| Compound | System | Functional | Remark | Solution energy (taking up α-cristobalite and giving off monoclinic ZrO2) [eV per Si] |
|---|---|---|---|---|
| free-standing ZrO2 slab (parent phase: tetragonal P42/nmc, orientation: (101), cation layers: 6) | indexed on a 3.6 × 3.6 × 5.2 Å cell, with 2 H2O taken up on each face, doped with 1 Si for Zr per 45 Å² cell, dopants in the outermost cation layer | one-shot HSE06 on r²SCAN+rVV10 orbitals and geometries | not checked against measurements | 0.530 |